Comparing methods with experiment: density

Zn2MoO4(SeO3) (P21): expt.: 4.545 g/cm³ (monoclinic, X-ray density) | calculated: HSE06 4.37 g/cm³; r2SCAN 4.53 g/cm³
rock-salt NiO: expt.: 6.809 g/cm³ (bunsenite, X-ray); 6.898 g/cm³ (bunsenite); 6.72 g/cm³ (fcc) | calculated: r2SCAN 6.88 g/cm³; PBE 6.635 g/cm³; PBEsol 7.144 g/cm³
Ca2Bi2O5 (P-1): expt.: 6.468 g/cm³ (from XRD lattice parameters) | calculated: r2SCAN 6.43 g/cm³; HSE06 6.32 g/cm³; r2SCAN+rVV10 6.59 g/cm³
BiOI (P4/nmm): expt.: 7.922 g/cm³; 8.01 g/cm³ (tetragonal); 7.92 g/cm³ (tetragonal, 298 K) | calculated: HSE06 7.3 g/cm³; PBE 6.92 g/cm³
lapieite (CuNiSbS3): expt.: 4.97 g/cm³ (lapieite); 4.966 g/cm³ (lapieite, calculated from X-ray cell) | calculated: HSE06 4.814 g/cm³; r2SCAN+rVV10 5.13 g/cm³; r2SCAN 5.02 g/cm³
double perovskite Ba2SmSbO6: expt.: 6.901 g/cm³ | calculated: r2SCAN 6.86 g/cm³; HSE06 6.9 g/cm³; r2SCAN+rVV10 6.93 g/cm³
CaC2-III: expt.: 2.17 g/cm³ (III, X-ray density) | calculated: HSE06 2.187 g/cm³; r2SCAN 2.2 g/cm³; PBEsol 2.26 g/cm³
schmitterite (UTeO5): expt.: 6.916 g/cm³ (schmitterite, X-ray density from cell); 6.878 g/cm³ (schmitterite) | calculated: r2SCAN+D4 7.02 g/cm³; r2SCAN+rVV10 7.13 g/cm³; HSE06+D3 7.11 g/cm³
Ca3Ti2O7 (Cmc21): expt.: 3.75 g/cm³ (annealed at 1200 C) | calculated: PBEsol 3.86 g/cm³; PBE0 3.83 g/cm³; HSE06 3.83 g/cm³
C38-type MnAlGe: expt.: 5.65 g/cm³ (tetragonal) | calculated: r2SCAN 5.76 g/cm³; LDA 6.12 g/cm³; PBE 5.724 g/cm³
acanthite Ag2S: expt.: 7.248 g/cm³ (acanthite, III, monoclinic, 298 K, X-ray density); 7.32 g/cm³ (293 K); 7.3 g/cm³ (α, monoclinic) | calculated: PBEsol 7.4 g/cm³; LDA 7.75 g/cm³
Ge2As2Te5 (P-3m1): expt.: 6.3 g/cm³ (trigonal, X-ray density) | calculated: r2SCAN+D4 6.28 g/cm³; optB86b-vdW 6.26 g/cm³; HSE06+D3 6.77 g/cm³
natrojarosite (NaFe3(SO4)2(OH)6): expt.: 3.11 g/cm³ (natrojarosite); 3.18 g/cm³ (natrojarosite) | calculated: r2SCAN 3.16 g/cm³; r2SCAN+rVV10 3.22 g/cm³
Zr3Al3C5 (P63/mmc): expt.: 5.02 g/cm³ (ceramic) | calculated: r2SCAN 5.132 g/cm³; PBEsol 5.21 g/cm³; PBE 5.098 g/cm³
NaBC4N4 (Fd-3m): expt.: 1.15 g/cm³ (cubic, single crystal, calculated from X-ray cell) | calculated: r2SCAN 1.12 g/cm³; HSE06 1.11 g/cm³
cubic diamond (C): expt.: 3.51 g/cm³ (cubic); 3.514 g/cm³ (diamond, calculated from X-ray cell); 3.5 g/cm³ (diamond, CVD) | calculated: LDA 3.619 g/cm³; r2SCAN 3.536 g/cm³; PBE 3.502 g/cm³